Simulation summary

Crystal, Symmetry, Case, Theory, Remark, Result
ordered NbS1.5Se0.5, "P3m1, trigonal", "V_Se^× defect (site 2 of 2), 36 atoms per supercell, pure elements as reference", MACE-MPA-0 (machine-learned potential), doubtful: it includes the strain energy of another functional's geometry, formation energy E_f 2.1 eV
4H-germanium, "P63/mmc, hexagonal", "In_Ge defect (site 1 of 2), 3.12% In doping", GFN1-xTB (tight binding), -, computed ε(lowest unoccupied) − ε(highest occupied) 0.000 eV